Computed values

diamond cubic silicon in Fd-3m, No. 227, H-Pt pair (H(i)–Pt(Si)), charge 0, spin 1/2, about Cs symmetry, nucleus: Si with 4 Si at 2.36 to 2.38 Å, 3.89 Å from the atom with the most spin, mean of 2 alike / HSE06 / net spin within the atom's Voronoi cell 0.020 electrons / s contribution to the site's PAW-sphere spin magnetisation 0.002 electrons / net p-electron spin within the atom's projector augmented-wave sphere 0.008 electrons